Formula, Space group, Case, Theory, Calculated band-gap energy [eV], measured
KNi10Si5, "P4/m, tetragonal", -, DFT (r2SCAN), 0.00, -
BiHgO2Cl, "P2_1/m, monoclinic", -, hybrid DFT (HSE06), 3.12, -
GaSe, "C2/m, monoclinic", start: r²SCAN, GW (G₀W₀@r2SCAN), 2.53, GaSe (phase not stated): band gap = 2.09 eV (298 K)
HfO2, Pbca, -, hybrid DFT (HSE06), 5.68, HfO2 (phase not stated): band gap = 6.0 eV (gate dielectric)
Sc3Zr2N4, "R-3m, rhombohedral", -, DFT (r2SCAN), 0.00, -
Ba2GdTaO6, "I4/m, tetragonal", -, hybrid DFT (HSE06), 5.02, -
In2Ga4S9, "P-4n2, tetragonal", -, hybrid DFT (HSE06), 2.60, -
BaMgSbF, "P4/nmm, tetragonal", -, hybrid DFT (HSE06), 1.75, -